Calculated properties

With RPBE, we obtain for a near-interface Si dangling-bond defect backed by one Si and two O in SiO2 on Si(111) (1.4 Å into the amorphous SiO2 from interface 1, total charge 0, reaction: Si-H + H′2 → Si-H′ + HH′) (remark: one path at one site in one model; the same calculation in HSE06 missed its lab check) an IS energy vs. isolated neutral passivated site + H2(g) of 0.39 eV, a TS energy vs. isolated neutral passivated site + H2(g) of 2.32 eV and an E_final − [E(isolated neutral passivated site) + E(H2, gas)] of 0.40 eV.